## Sn₂Ru [I4/mcm, no. 140], P = 20 GPa
r²SCAN results
volume change: -10.71 %

## TiHf₃O₈ [I-42m, no. 121], P = 8 GPa
GGA-PBEsol results
volume change: -3.541 %

## InY₂N₃ [P-3m1, no. 164], P = 15 GPa
GGA-PBEsol results
volume change: -7.149 %

## Al₄Cu₁₁Ag [P-4m2, no. 115], P = 3 GPa
GGA-PBE results
volume change: -2.213 %

## MoW₃O₁₂ [I4mm, no. 107], P = 6 GPa
GGA-PBEsol results
volume change: -3.179 %

## SnGe2Si5 [P3m1], at 6 GPa
r²SCAN results
volume change: -6.367 %

## Nb₂Ti₃HfN₆ [P3m1, no. 156], P = 2 GPa
GGA-PBEsol results
volume change: -0.646 %

## 4H-SiC [P63mc], at 15 GPa
GGA-PBE results
volume change: -6.049 %

## SnZnO₂ [P4mm, no. 99], P = 3 GPa
rev-vdW-DF2 results
volume change: -10.67 %

## In₃Ni₂ [P-3m1, no. 164], P = 9 GPa
GGA-PBEsol results
volume change: -6.625 %

## AuInSSe [R3m], at 6 GPa
GGA-PBE results
volume change: -6.636 %

## Co₆MoW [P-6m2, no. 187], P = 2.5 GPa
GGA-PBEsol results
volume change: -0.820 %

## Al2PSb [P4/mmm], at 6 GPa
GGA-PBEsol results
volume change: -6.233 %

## PbInTe [R-3m, no. 166], P = 4.5 GPa
rev-vdW-DF2 results
volume change: -12.49 %

## GeSi₃C₃Sn [P3m1, no. 156], P = 1.5 GPa
rev-vdW-DF2 results
volume change: -1.819 %

## NbHfO₄ [P-4m2, no. 115], P = 6 GPa
GGA-PBE results
volume change: -3.112 %